formula; symmetry; system; method; remark; result; measured
orthorhombic KBePO4; Pna21, orthorhombic; substitutional nitrogen on the oxygen site (N_O), on the 4a site, fractional coordinates 0.25, 0.04, 0.23; HSE06 hybrid DFT; -; "trap level Et − Ev (+2/+1) 0.44 eV; trap depth Ec − Et (+2/+1) 6.77 eV; trap level Et − Ev (+1/0) 1.21 eV; trap depth Ec − Et (+1/0) 6.00 eV; trap level Et − Ev (0/-1) 3.12 eV; trap depth Ec − Et (0/-1) 4.08 eV"; -
PbCl2-type BaBrCl; Pnma; (100) surface, ending in Cl over Br, from the bulk band edges; r²SCAN+rVV10; -; conduction band minimum below the vacuum level 2.8 eV; -
tetragonal AgCuCdGeSe4; I-4, tetragonal; substitutional antimony on the germanium site (Sb_Ge), growth conditions most conducive to defect formation; r²SCAN+rVV10 with HSE06 band edges; -; "charge-state +1 formation energy (EF at the VB maximum) 0.47 eV; charge-state 0 formation energy (EF at the VB maximum) 1.15 eV; charge-state -1 formation energy (EF at the VB maximum) 2.22 eV"; -
triclinic GaSe2; P1, triclinic; substitutional phosphorus on the selenium site (P_Se), on the 1a site, fractional coordinates 0.5, 0.89, 0.24; r²SCAN+rVV10 with HSE06 band edges; -; "trap level Et − Ev (0/-1) 0.14 eV; trap depth Ec − Et (0/-1) 1.46 eV"; -
fischesserite (Ag3AuSe2); -; gold vacancy defect (v_Au); r²SCAN with HSE06 band edges; -; "trap level Et − Ev (0/-1) 0.04 eV; trap depth Ec − Et (0/-1) 0.85 eV"; -
wurtzite ZnO; P63mc, hexagonal; hydrogen–sulfur complex (H_i–S_O); HSE06 hybrid DFT; the host may rearrange around S_O(+2); complex binding energy (positive means attraction) for EF at the VBM -0.07 eV; -
orthorhombic BaLaAgTe3 (011) surface; Cmcm, orthorhombic; outermost layer Ag, subsurface Te, from the bulk band edges; HSE06 hybrid DFT; -; IP 5.6 eV; -
tetragonal PrNi2Ge2 (101) surface; I4/mmm, tetragonal; outermost layer half a plane of Pr, subsurface Ni; r2SCAN meta-GGA; -; work function Φ 3.2 eV; -
elpasolite Cs2NaErCl6; -; antisite sodium on the cesium sublattice (Na_Cs), growth conditions most conducive to defect formation; r²SCAN+rVV10 with HSE06 band edges; -; ΔHf (EF = E_VBM + Eg/2) 0.62 eV; -
cubic Na2Te (110) surface; Fm-3m, cubic; outermost layer Na2Te, subsurface Na2Te, from the bulk band edges; HSE06 hybrid DFT; -; conduction band minimum below the vacuum level 2.3 eV; -
Er2MgSe4; Fd-3m; Cr on Mg's site; r²SCAN+rVV10 with HSE06 band edges; -; "no. of unpaired electrons for defect charge +2 2; no. of unpaired electrons for defect charge +1 3; no. of unpaired electrons for defect charge 0 4; no. of unpaired electrons for defect charge -1 5"; -
cinnabar (HgS); P3221; (10-10) surface, ending in half a plane of S over Hg, from the bulk band edges; r²SCAN+rVV10; -; IP 6.1 eV; HgS (phase not stated): ionisation energy = 5.9 eV (photoelectric threshold)